Calculated properties

Q: What does r2SCAN+rVV10 with dielectric-dependent hybrid r2SCAN band edges give for the CuGaTe₂ (110)/CuAlTe₂ (110) interface, lattice match 3 (remark: this method missed its lab check)?
A: The VBO (CuGaTe₂ − CuAlTe₂) is 0.36 eV and the CBO (CuGaTe₂ − CuAlTe₂) is -0.74 eV.

Q: What does r2SCAN+rVV10 give for As₂S₃ (010)/BaO (100)?
A: The work of separation per unit area is 0.57 J/m², the shortest nearest-neighbor distance across the interface is 1.76 angstrom and the dipole potential step across the interface is 1.76 eV.

Task: estimate the r2SCAN+rVV10 result for R-3c Ga2O3(0001) on P63mc CdS(0001)A.
Answer: work of separation per unit area 1.33 J/m², shortest nearest-neighbor distance across the interface 2.31 angstrom and dipole potential step across the interface 0.26 eV

Q: What does r2SCAN+rVV10 with HSE06 band edges give for the Sr₃Sn₂O₇ (100)/NaCl (100) interface?
A: The VBO (Sr₃Sn₂O₇ − NaCl) is 1.30 eV and the CBO (Sr₃Sn₂O₇ − NaCl) is -1.25 eV.

Q: What does r2SCAN+rVV10 give for AlInP₂ (100) [zincblende (110)]/CdBr₂ (0001) [4H polytype]?
A: The work of separation per unit area is 0.18 J/m², the shortest nearest-neighbor distance across the interface is 3.52 angstrom and the dipole potential step across the interface is 0.14 eV.

Task: estimate the r2SCAN+rVV10 result for Pnma GeS(001) on P43212 ZnP2(001).
Answer: work of separation per unit area 0.41 J/m², shortest nearest-neighbor distance across the interface 2.38 angstrom and dipole potential step across the interface -0.11 eV

Q: What does r2SCAN+rVV10 give for NbIr (101)/Cu₂SnTe₃ (121)?
A: The work of separation per unit area is 2.36 J/m², the shortest nearest-neighbor distance across the interface is 2.59 angstrom and the work function difference (NbIr minus Cu₂SnTe₃) is -0.48 eV.

Q: What does r2SCAN+rVV10 give for SrZn₂As₂ (101̄1)/hexagonal GaN (101̄0)?
A: The work of separation per unit area is 1.13 J/m², the shortest nearest-neighbor distance across the interface is 1.96 angstrom and the dipole potential step across the interface is -0.66 eV.

Q: What does r2SCAN+rVV10 give for CoSi (100)/NbRh₃ (100)?
A: The work of separation per unit area is 4.33 J/m², the shortest nearest-neighbor distance across the interface is 2.29 angstrom and the work function difference (CoSi minus NbRh₃) is -0.33 eV.

Q: What does r2SCAN+rVV10 give for Ta₂C (101̄0)/BAs (110)?
A: The shortest nearest-neighbor distance across the interface is 2.14 angstrom and the dipole potential step across the interface is -0.37 eV.

Q: What does DFT (r2SCAN) give for boron replacing silicon at the interface between NiSi₂(001) and Si(001) (0.84×10¹⁴ per cm²) (remark: a nearly equal site gives another shift; an idealized interface; this method failed its lab check)?
A: The dopant-induced shift of the electron Schottky barrier is 0.16 eV.

Task: estimate the r2SCAN+rVV10 result for MnSb (101̄0)/Sr₂Ta₂O₇ (010).
Answer: shortest nearest-neighbor distance across the interface 3.51 angstrom and dipole potential step across the interface 0.06 eV